Calculated properties

- aluminium antimonate (Cmmm): Boltzmann equation in r2SCAN share of the lattice thermal conductivity that is tunnelling between modes at 300 K by the Boltzmann equation in r2SCAN 0.60 %, ratio of the best direction's lattice thermal conductivity to the worst's at 300 K by the Boltzmann equation in r2SCAN 2.03, lattice thermal conductivity in its worst direction at 300 K by the Boltzmann equation in r2SCAN 28.56 W/(m K), mean width of the phonons, as a share of their frequency, at 300 K by the Boltzmann equation in r2SCAN 0.76 %, mean lattice thermal conductivity in r2SCAN at 300 K 44.7 W/(m K)
- pseudobrookite Ga₂TiO₅: a fit to the RPA's screening (on r2SCAN's bands) inverse range of the screening 1.40 Å⁻¹
- Ba2HfS4 (I4/mmm): DFT (r2SCAN) electronic permittivity by r2SCAN 6.06
- InSbS₃ (Cmc2₁): HSE06+D3 formation energy -0.45 eV per atom
- Zn2P2S6 (C2/m), bands: hse06, direction: fastest, kelvin: 700, field: 100, length: 50: ensemble Monte Carlo (on r2SCAN's valleys corrected by HSE06) maximum drift velocity of electrons at 700 K 0.44 10⁷ cm/s, field at which electrons reach 90% of their maximum velocity at 700 K 98 kV/cm, fall of the electrons' velocity between the field of its maximum and twice that field at 700 K 14 %, drift velocity of electrons at 100 kV/cm and 700 K 0.40 10⁷ cm/s, mean energy of electrons at 100 kV/cm and 700 K 0.201 eV, mean velocity of electrons over their first 50 nm at 100 kV/cm and 700 K 0.402 10⁷ cm/s
- barium copper telluride BaCu₂Te₂ (Pnma): hybrid DFT (HSE06) calculated least direct gap 1.28 eV
- orthorhombic calcium hafnium oxide, gap: HSE06, wavelength: 589, thickness: 500: an independent-particle absorption spectrum (r2SCAN, shifted to HSE06's gap) calculated height of the onset of absorption above the band gap 0.13 eV, refractive index at 589 nm 1.99, birefringence at 589 nm 0.016
- D019 Ti₃In (0001) surface: DFT (r2SCAN) work function 4.28 eV
- CuGaI4 (I-4): DFT (r2SCAN) calculated Kane energy of the transition across the least direct gap 2.16 eV
- Sc₃Ru₂Au intermetallic (P4/mmm): DFT (r2SCAN) bulk modulus 139 GPa
- CuAu-ordered GaAlN₂ (P4̄m2): a thermal average over PBEsol's bands (fitted to HSE06's) electrons' conductivity mass on HSE06's bands 0.284 mₑ
- CuZn5 (P-62m): r2SCAN+rVV10 bulk modulus 115 GPa
- MgAl2O4 spinel (Fd-3m): DFT (r2SCAN) formation energy -3.27 eV per atom [experiment: formation enthalpy -552.8 kcal/mol (spinel, 298 K)]
- beryllium indium oxide BeIn₂O₄ (Pnma): AMSET without the carriers' screening of phonons (r2SCAN's bands fitted to HSE06's, with spin-orbit coupling) mobility of electrons at 900 K by AMSET 15 cm²/(V s), peak power factor with electrons at 900 K by AMSET 2.5 μW/(cm K²), Seebeck coefficient with 10¹⁹ electrons per cm³ at 900 K by AMSET -272 μV/K, peak figure of merit with electrons at 900 K for an assumed lattice 0.19, mobility of electrons at 900 K by AMSET along the second-best axis 14 cm²/(V s), rate at which polar phonons scatter electrons in the pure crystal at 900 K 361.6 per ps
- 8H-BaMnO3 (P63/mmc): Boltzmann equation in the hybrid HSE06 share of the lattice thermal conductivity that is tunnelling between modes at 300 K by the Boltzmann equation in HSE06 15.14 %, mean width of the phonons, as a share of their frequency, in HSE06 at 300 K 1.8 %
- scandium germanide Sc₃Ge₇ (Cmmm): DFT (r2SCAN) spread of the superconducting gap over the Fermi surface in r2SCAN, with any correction for spin-orbit coupling 61 %, London penetration depth without defects in r2SCAN, with any correction for spin-orbit coupling 52 nm, coherence length without defects 455 nm, product of λ and the phonons' mean square energy in r2SCAN, with any correction for spin-orbit coupling 169 meV², logarithmic mean energy of the phonons that couple in r2SCAN, with any correction for spin-orbit coupling 15.0 meV